First-principles data

When orthorhombic perovskite CaCoO$_{3}$ in Pnma, #62 is calculated with HSE06, the m$_{h}$* in the heaviest direction is 13 mₑ, the density-of-states mass m$_{d}$* for holes is 2.5 mₑ and the valence-band effective DOS at 300 K is 9.7e+19 per cm³. When Cu2 Hg1 S3 Se1 Sn1 in Cm, #8 is calculated with HSE06 + spin-orbit coupling, the m$_{h}$* in the heaviest direction is 1.2 mₑ, the density-of-states mass m$_{d}$* for holes is 1.0 mₑ and the valence-band effective DOS at 300 K is 2.6e+19 per cm³.